DFT results

With GW (G₀W₀@PBE), we obtain for α-Cl2Mg (at 1 gigapascals) a calculated band gap of 8.12 eV. In experiments on Cl2Mg (R-3m) at ambient pressure, the band gap is 9.2 eV.

With revPBE, we obtain for AlInO3 (R3c) a calculated band gap of 2.55 eV.

With DFT-HSE06, we obtain for Ga2GeSb2Se7 (P3m1) a calculated band gap of 0.39 eV.

With DFT-r2SCAN, we obtain for a sheet of HfSeTe (+1.2% biaxial strain in its plane) (remark: doubtful: so small a gap may close between the k-points) a calculated band gap of 0.10 eV.

Calculations on SrGa2As2 (P21/c) with PBE0@PBE yield a calculated band gap of 2.18 eV.

Calculations on CN3Nb2Ti2 (Pmmm) ((100) in-plane biaxial strain of +1%) with RPBE yield a calculated band gap of 0.00 eV.

With DFT-PBEsol, we obtain for ordered Zr0.5Ti0.5Ir2 (F-43m) (at 20 gigapascals) a calculated band gap of 0.00 eV.

Calculations on cristobalite-type BO4P with HSE06@PBE yield a calculated band gap of 9.57 eV.

Calculations on Pb6Se7Sn (I4/mmm) with DFT-HSE06 yield a calculated band gap of 0.54 eV.

Calculations on O6Sn2SrZn (P4/mmm) with DFT-PBE yield a calculated band gap of 0.35 eV.

Calculations on zinc-blende AsGa with DFT-PBEsol yield a calculated band gap of 0.43 eV. Experiment gives it a band gap of 1.43 eV (sphalerite, at Γ).

Calculations on AlB3N2P2 (P-6m2) (in the GaB3N2P2 lattice) with rVV10 (remark: doubtful: the gap is so narrow that the bands may be crossed or inverted) yield a calculated band gap of 0.11 eV.

Calculations on Si5Ge3 (P-43m) (at 0.5 GPa) with DFT-PBEsol yield a calculated band gap of 0.37 eV.

With GW (G₀W₀@PBEsol), we obtain for cubic perovskite BaO3Ti a calculated band gap of 3.15 eV. As measured, BaO3Ti (Pm-3m) has a band gap of 3.41 eV (thermal gap from high-temperature equilibrium conductivity (above 600 C), conductivity minimum vs PO2).

With DFT-HSE06, we obtain for a 2D slab of AsBi2SbSe3Te3 a calculated band gap of 1.11 eV.

With PBE0@PBE, we obtain for alpha-AgS2Sb (C2/c) (+0.75% [001] uniaxial strain) a calculated band gap of 2.79 eV. In experiments on unstrained AgS2Sb (miargyrite, C2/c), the band gap is 1.7 eV.

With DFT-PBE, we obtain for NaAuTe (P63/mmc) (+1% uniaxial strain along [0001], other dimensions held) a calculated band gap of 0.00 eV.

With LAK, we obtain for CsPt2Se3 (R-3m) (in the CsPt2S3 lattice) a calculated band gap of 1.16 eV.

With DFT-HSE06, we obtain for ordered YTa0.5Nb0.5O4 (C2) (+1.5% [001] uniaxial strain) a calculated band gap of 5.21 eV.

Calculations on NaO (P-62m) with PBEsol+D3(BJ) yield a calculated band gap of 1.82 eV.

Calculations on Br4FeNi (C2/m) with vdW-DF-cx yield a calculated band gap of 0.00 eV.

Calculations on Li2PbHfSe4 (Pmm2) with WC yield a calculated band gap of 0.39 eV.

With PW91, we obtain for wurtzite ZnO (P63mc) (+1.5% biaxial strain in the (0001) plane, other dimensions held) a calculated band gap of 0.93 eV. Measurements on unstrained ZnO (P63mc) find a band gap of 3.2 eV (bulk).

With vdW-DF2, we obtain for AuInO2 (P4/mmm) a calculated band gap of 0.00 eV.